Calculated properties

## Si, Ta migration by the interstitial mechanism, diamond-cubic, charge 0, unpaired electrons: 1
CCSD(T) embedded in RPA+ results
remark: If the spin changes on the way, to 3 unpaired electrons, the barrier in r2SCAN could be as low as 2.43 eV; If the spin changes on the way, to 3 unpaired electrons, the barrier in HSE06 could be as low as 2.36 eV; HSE06's own value at that k-point differs by 0.44 eV from that with the cell's usual sampling, so the defect's levels disperse or its state differs; The program warned of gap_may_close; The program warned of embedding_orbital_count_uncertain and gap_may_close
energy barrier for migration in three dimensions: 2.79 eV